Formula & Functional & Remark & Result \\
\hline
body-centered cubic V (100) grown on cubic LaP (100) & r2SCAN+rVV10 & this method failed a lab check: work of separation & work of separation 2.82 J/m² \\
Ba(110) on TaN-ended Ta2N(11−21) (ε-Fe2N structure) & r2SCAN+rVV10 & - & work of separation 1.64 J/m²; work of adhesion (at most twice the metal's surface energy) 0.798 J/m²; contact angle 0 degrees; spacing 2.77 Å \\
cubic NaCl (100) grown on trigonal Nd2O2S (01-11) & r2SCAN+rVV10 & - & work of separation 0.653 J/m²; shortest distance across 2.34 Å; interface dipole -0.271 eV \\
tetragonal Ir3Si (101) grown on hexagonal Cd (0001), coincidence cell 3 & r2SCAN+rVV10 & - & work of separation 2.41 J/m²; shortest distance across 2.66 Å; contact potential 1.28 eV \\
cubic AlAs (110) grown on cubic NaBr (100) & r2SCAN+rVV10 & - & work of separation 0.222 J/m²; shortest distance across 2.62 Å; interface dipole 0.863 eV \\
cubic SrO (100) grown on cubic BAs (110) & r2SCAN+rVV10 & - & work of separation 0.353 J/m²; shortest distance across 3.19 Å; interface dipole -0.895 eV \\
hexagonal TaS2 (0001) grown on t-ZrO2 (100) & r2SCAN+rVV10 & this method failed a lab check: work of separation & work of separation 0.465 J/m² \\
R-3c Ni3C(11-23) on R-3 Pd20Te7(11-20) & r2SCAN+rVV10 & - & work of separation 2.86 J/m²; shortest distance across 2.08 Å; contact potential 0.207 eV \\
fcc Cu (110) grown on columbite-type CaNb2O6 (010), coincidence cell 2 & r2SCAN+rVV10 & this method failed a lab check: work of separation & work of separation 1.06 J/m² \\
monoclinic Ta6S (10-1) grown on monoclinic HfZrO4 (001) [ferroelectric hafnia (100)] & r2SCAN+rVV10 & this method failed a lab check: work of separation & work of separation 2.31 J/m² \\
cubic HoTe (100) grown on MgCu2-type YNi2 (111) & r2SCAN+rVV10 & - & work of separation 1.87 J/m²; shortest distance across 2.54 Å; contact potential -0.251 eV \\
monoclinic SrNb2O6 (010) grown on tetragonal MgF2 (100), coincidence cell 2 & r2SCAN+rVV10 & - & work of separation 1.14 J/m²; shortest distance across 1.99 Å; interface dipole -1.24 eV \\
hexagonal Mg (0001) grown on cubic LaB6 (111) & r2SCAN+rVV10 & - & work of separation 1.16 J/m²; shortest distance across 2.40 Å; contact potential 0.0310 eV \\
rhombohedral AlF3 (10-14) grown on tetragonal SnO2 (110), coincidence cell 3 & r2SCAN+rVV10 & - & work of separation 1.70 J/m²; shortest distance across 1.84 Å; interface dipole 2.10 eV \\
I-4 Ni3P(110) on P-3m1 Ag2BaS2(0001) & r2SCAN+rVV10 & this method failed a lab check: work of separation & work of separation 1.24 J/m² \\
TaN-ended ε-TaN-type TaN (11−21)/Ru (0001) interface & r2SCAN+rVV10 & - & work of separation 3.82 J/m²; work of adhesion (at most twice the metal's surface energy) 3.82 J/m²; contact angle 79.8 degrees; spacing 2.02 Å \\